{"compound": "ordered Ba0.5Sr0.5AgTeF", "space_group": "P4mm", "system": "Cd substitutional on Ag, in the growth that favours it most", "method": "r²SCAN with HSE06 band edges", "defect formation energy ΔHD,q (q = +1, EF = EV) [eV]": -0.22, "defect formation energy ΔHD,q (q = -1, EF = EV) [eV]": 3.67, "defect formation energy ΔHD,q (q = -2, EF = EV) [eV]": 6.32, "defect formation energy ΔHD,q (q = -3, EF = EV) [eV]": 8.77}
{"compound": "Zr6CO (0001)", "space_group": "P-31c", "system": "top layer O, then 3 Zr", "method": "r²SCAN", "electron work function [eV]": 3.82}
{"compound": "Zr5Sn2C3 (10-11)", "space_group": "R-3m", "system": "top layer Zr, then C, Sn, Zr and Zr and, on the other side, top layer Sn, then Zr, Zr, C, C and Zr", "method": "r²SCAN", "averaged surface energy E_surf [J m⁻²]": 1.90, "directionally averaged mean tensile surface stress f [N/m]": 2.2}
{"compound": "BaV4O9 (101)", "space_group": "P2/c", "system": "top layer half a layer of BaO5, then 2 O", "method": "r²SCAN+U", "outward displacement of the outermost Ba atoms relative to the slab centre [Å]": -0.30}
{"compound": "Zr3ON (10-10)", "space_group": "R-3", "system": "top layer Zr3ON, then Zr3ON", "method": "r²SCAN", "outward displacement of the outermost Zr atoms relative to the slab centre [Å]": -0.10, "outward displacement of the outermost N atoms relative to the slab centre [Å]": -0.12, "outward displacement of the outermost O atoms relative to the slab centre [Å]": -0.11}
{"compound": "La9In3C2 (10-11)", "space_group": "P-3m1", "system": "top layer La3In3, then La6C2 and, on the other side, top layer La6C2, then La3In3", "method": "r²SCAN", "averaged surface energy E_surf [J m⁻²]": 0.82, "directionally averaged mean tensile surface stress f [N/m]": 0.9}
{"compound": "Ag3BiTe3 (10-11)", "space_group": "R-3", "system": "top layer Te, then Ag, from the bulk band edges", "method": "r²SCAN+rVV10", "ionization energy [eV]": 5.15}
{"compound": "Ti4Ni2O", "space_group": "Fd-3m", "system": "dilute Co solute", "method": "r²SCAN", "remark": "it replaces Ni; with a chemical potential of -0.94 eV for the replaced atom", "solution energy relative to the elemental solute [eV]": -0.57}